DFT results

Compound & Symmetry & System & Functional & Remark & ΔE$_{f}$ [eV] \\
\hline
Mo3VS4Te4 & Imm2 & neutral S vacancy (next to 2 Mo and 1 V), 24-atom cell, from the pure elements & r2SCAN+rVV10 & - & 2.89 \\
Mo2S3Te & C2/m & neutral Mo-on-Te antisite, 24-atom cell, from the pure elements & PET-OMat-S (machine-learned potential) & doubtful: it includes the strain energy of another functional's geometry & 3.99 \\
orthorhombic Sr$_{2}$Si & Pnma & neutral H interstitial defect, 24-atom cell, Sr-rich & GGA-PBEsol & - & 0.25 \\
Ti5MoCu2 & I4/mmm & neutral Ti-on-Mo antisite, 32-atom cell, from the pure elements & r²SCAN & - & 0.52 \\
gold nickel selenide (AuNi$_{5}$Se$_{8}$) & F$\bar{4}$3m & neutral Se vacancy (next to 4 Ni), 28-atom cell, from the pure elements & r²SCAN & - & 1.73 \\
In6N3PAs2 & Cm & neutral P-on-N antisite (site 1 of 3), 36-atom cell, from the pure elements & PET-MAD-S 1.6 (machine-learned potential) & - & -0.78 \\
HfZrCN & P4mm & neutral antisite N on the C sublattice (next to 4 Hf and 2 Zr), 48-atom cell, from the pure elements & PET-OMat-S (machine-learned potential) & - & -1.74 \\
titanium tantalum niobium carbide (TiTa$_{3}$Nb$_{2}$C$_{3}$) & P3m1 & neutral antisite Ta on the Nb sublattice (site 1 of 2), 36-atom cell, from the pure elements & MACE-MPA-0 (machine-learned potential) & - & -0.21 \\
AgHgF6 & P-1 & neutral Hg interstitial, 32-atom cell, from the pure elements & LDA & doubtful: it includes the strain energy of another functional's geometry & -4.61 \\
Sr$_{2}$ScO$_{3}$Cl & P4/nmm & neutral Cl vacancy, 28-atom cell, from the pure elements & PET-OMat-S (machine-learned potential) & - & 4.37 \\
gallium aluminum arsenide (Ga$_{2}$Al$_{5}$As$_{7}$) & Cm & neutral Al vacancy (site 2 of 5), 42-atom cell, from the pure elements & r²SCAN & - & 4.65 \\
Hf$_{4}$Zr$_{3}$C$_{2}$N$_{5}$ & P1 & neutral Hf vacancy (site 1 of 4), 42-atom cell, from the pure elements & GGA-PBEsol & - & 2.98 \\